compound, functional, log10 of the holes per cm³, supersaturation [eV]
"magnesium-doped GaP with a dopant concentration of 10^15.6 cm⁻³, annealed at 475 °C after growth at 1000 °C, an anion share of 0.5 and a hydrogen partial pressure of 10^−1 bar", r2SCAN, 15.60, -1.21